CaCu2S2 [P-3m1], interstitial S by r²SCAN with HSE06 band edges (remark: further charges may be stable) → (0/2-) defect level above the top of the valence band 1.80 eV, (0/2-) defect level below the bottom of the conduction band 0.62 eV
Sr2InNbO6 [#14], Sn_In, Δμ at the growth limit of lowest defect ΔH_f by r²SCAN with HSE06 band edges → E_form at the VBM (q = +1) -3.46 eV, E_form at the VBM (q = 0) 1.01 eV, E_form at the VBM (q = -1) 5.74 eV
TlAgO2 [#166], (01-12) face, top layer O, then TlAg by r2SCAN → work function Φ 5.6 eV
BaS3 [P-421m], As on S's site, site 2c at 0 0.5 0.21 by r²SCAN+rVV10 with HSE06 band edges → luminescence band width at room temperature for capture of a hole by the defect with charge -1 0.35 eV
CsSi(P2O7)F [#4], V_F by r²SCAN with HSE06 band edges → (1+/0) defect level above the top of the valence band 4.90 eV, (1+/0) defect level below the bottom of the conduction band 2.37 eV, (0/1-) defect level above the top of the valence band 5.62 eV, (0/1-) defect level below the bottom of the conduction band 1.65 eV
NaMn2H2Si3BO11 [#2], (001) face, top layer H (out of NaH), then O, B, O, HO, O, O, Na (out of NaH), Si, Si and O by r²SCAN+U → magnetization integrated within the sphere around each topmost Mn atom 4.24 Bohr magnetons
K3ErSi3O8(OH)2 [Pnma], P on Si's site, site 8d at 0.1 0.6 0.91, in the growth that favours it most by r²SCAN with HSE06 band edges → E_form at the VBM (q = +1) -2.58 eV, E_form at the VBM (q = -1) 8.26 eV
SrFeF5 [#14], (001) face, top layer F, then F and F by r²SCAN+U → filled surface-state position with respect to the VB maximum 0.23 eV, tensile surface stress τ averaged over in-plane directions 0.8 N/m
InGa2As3 [#9], As_In by r²SCAN+rVV10 with HSE06 band edges → luminescence band width at room temperature for capture of a hole by the defect with charge 0 0.19 eV
YGaO3 [#15], (100) face, top layer Ga, then O and 2 O by r2SCAN → γ_surf 1.3 J/m^2
Bi2Si3O9 [#176], O_i by r²SCAN with HSE06 band edges (remark: further charges may be stable) → (1-/2-) defect level above the top of the valence band 2.69 eV, (1-/2-) defect level below the bottom of the conduction band 2.40 eV
ZrCuSiAs-type LaZnAsO, F_O by r²SCAN with HSE06 band edges → (1+/0) defect level above the top of the valence band 1.30 eV, (1+/0) defect level below the bottom of the conduction band 0.01 eV
Ta3MnRu4 [#47], (011) face, top layer MnRu, then TaRu by r2SCAN → work function Φ 3.8 eV
SrAu2Al2 [P4/nmm], (001) surface, ending in Al over 2 Au and, on the other side, ending in Sr over Au by r2SCAN → surface energy γ̄ (mean of top and bottom surfaces) 1.04 J/m^2, half the trace of the mean surface stress tensor (tensile positive) 0.3 N/m
Ga2S3 [#44], P_S, defect at 4d (0, 0.33, 0.24), synthesis conditions under which it forms most readily by r²SCAN with HSE06 band edges (remark: further charges may be stable) → E_form at the VBM (q = 0) 1.36 eV, E_form at the VBM (q = -1) 1.87 eV
o'-P2O5 [#62], O_i by r²SCAN+rVV10 with HSE06 band edges → zero-phonon transition energy for electron capture by the q = -1 defect 4.00 eV, d_FC (electron capture, initial charge state -1) 3.29 eV
La3BO3N2 [#62], V_O, 4c position, (x, y, z) = (0.4, 0.25, 0.42) by DD-RSH-CAM (remark: further charges may be stable) → (2+/1+) defect level above the top of the valence band 2.55 eV, (2+/1+) defect level below the bottom of the conduction band 0.14 eV, (1+/0) defect level above the top of the valence band 2.57 eV, (1+/0) defect level below the bottom of the conduction band 0.12 eV
MgGa2SiN4 [I-42m], Mg on Ga's site by r²SCAN with HSE06 band edges (remark: further charges may be stable) → zero-phonon transition energy for electron capture by the q = 0 defect 3.42 eV, d_FC (electron capture, initial charge state 0) 0.58 eV, average phonon energy for electron capture in charge state 0 74 meV, lower limit on the Huang–Rhys factor for electron capture by a center of charge 0 7.8, classical activation energy for non-radiative electron capture by a centre of charge 0 3.45 eV, vertical emission energy for radiative electron capture by the 0 state 2.83 eV
2H delafossite AgInO2, (21-30) face, top layer AgO2, then 2 In, from the bulk band edges by HSE06 → conduction band minimum below the vacuum level 4.3 eV
Hg3Se2Cl2 [I213], Se on Hg's site by HSE06 → (2+/1+) defect level above the top of the valence band 1.11 eV, (2+/1+) defect level below the bottom of the conduction band 1.78 eV, (1+/0) defect level above the top of the valence band 1.20 eV, (1+/0) defect level below the bottom of the conduction band 1.68 eV, (0/2-) defect level above the top of the valence band 2.13 eV, (0/2-) defect level below the bottom of the conduction band 0.75 eV
RbAuBr4 [#14], Au_i by r²SCAN+rVV10 with HSE06 band edges (remark: further charges may be stable) → (2+/1+) defect level above the top of the valence band 0.05 eV, (2+/1+) defect level below the bottom of the conduction band 2.38 eV
Ta3W [#71], (011) face, top layer a half layer of Ta, then Ta and W by r2SCAN → tensile surface stress τ averaged over in-plane directions 2.4 N/m
bixbyite In2O3, Mo_In-Sn_In complex by r2SCAN → pairing energy for (Mo_In–Sn_In)•••• from Mo_In••• + Sn_In• (energy released on pairing) -1.00 eV, pairing energy for (Mo_In–Sn_In)••• from Mo_In•• + Sn_In• (energy released on pairing) -0.67 eV, pairing energy for (Mo_In–Sn_In)•• from Mo_In• + Sn_In• (energy released on pairing) -0.35 eV
α-Al2O3 [R-3c], B on O's site by r²SCAN with HSE06 band edges (remark: further charges may be stable) → zero-phonon line for hole capture in charge state +1 4.44 eV, Franck-Condon shift d_FC for capture of a hole by a center of charge +1 1.45 eV, avg. phonon energy (h⁺ capture at q = +1) 90 meV, HR factor S, lower limit (h⁺ capture, charge state +1) 16.1, crossing-point barrier for nonradiative multiphonon hole capture by the center in charge state +1 1.55 eV, luminescence band maximum for radiative capture of a hole by the defect with charge +1 2.99 eV
BaPd3Cu2 [#191], (0001) face, top layer a half layer of BaCu2, then 3 Pd by r2SCAN → outward displacement of the outermost Ba atoms relative to the slab centre -0.30 angstrom, outward displacement of the outermost Cu atoms relative to the slab centre -0.15 angstrom
Cu2HgSnSeS3 [Cm], interstitial H, in the growth that favours it most by r²SCAN with HSE06 band edges → defect formation energy at mid-gap 1.11 eV
hexagonal antiperovskite Ba3SbN, (11-20) face, top layer Ba, then BaSbN, from the bulk band edges by r²SCAN+rVV10 → E_vac − E_VBM 2.2 eV
HfFeRhGa [F-43m], (100) surface, ending in HfGa over FeRh and, on the other side, ending in FeRh over HfGa by r2SCAN → surface energy γ̄ (mean of top and bottom surfaces) 2.20 J/m^2, half the trace of the mean surface stress tensor (tensile positive) 3.6 N/m
TiCl3 [P-1] by r²SCAN+U+rVV10 → overall nucleus-to-nucleus thickness of the 2D sheet 2.83 angstrom, stacking period per layer in the parent crystal 5.82 angstrom, nearest atom-pair distance across the interlayer gap 3.63 angstrom
AgSnO(AsO4) [C2/c], (110) surface, ending in O over AgOAs, from the bulk band edges by r2SCAN → conduction band minimum below the vacuum level 5.9 eV
Zr2Ir [#140], (110) face, top layer 2 Zr, then Zr and, on the other side, top layer Zr, then 2 Ir by r2SCAN → surface energy γ̄ (mean of top and bottom surfaces) 1.91 J/m^2, half the trace of the mean surface stress tensor (tensile positive) 1.3 N/m
Ta2C [#58] by r2SCAN → distance between the nearest tantalum and carbon atoms 2.16 angstrom